First-principles data

At the r2SCAN level, AlF₆LiZn [P312] shows a net magnetic moment of 0.00 μB/atom.

According to r2SCAN, BaIr₂Sn₂(001) surface [I4/mmm] (terminated at a different atomic plane) has a surface energy of 0.79 J/m2.

According to r2SCAN, Ba₂BiPd [Fm3̄m] has a density of 6.99 g/cm³, an energy above competing phases of 247 meV/atom, a cohesive energy of 3.35 eV/atom and a states at Fermi level of 0.29 per eV per atom.

According to r2SCAN+rVV10, BeRb₂S₂ [Ibam] has a density of 3.18 g/cm³, an energy above competing phases of 6 meV/atom and a cohesive energy of 3.66 eV/atom.

According to learned potential, on a structure that it relaxed and DFT didn't, BMoNi(010) surface [Cmcm] has an adsorption energy of C by a learned potential, which relaxed the structure of 1.45 eV, an adsorption energy of O by a learned potential, which relaxed the structure of -0.44 eV and an adsorption energy of C less that of O by a learned potential, which relaxed the structure of 1.89 eV.

At the r2SCAN level, CuRaSi(110) surface [P2₁3] shows a work function of 2.01 eV.

At the r2SCAN+rVV10 level, TlGa(BO3)2 [R-3] shows a volume of 9.9 Å³/atom.

According to r2SCAN, CDyPRu₂ [Cmcm] has a formation energy of -0.80 eV/atom.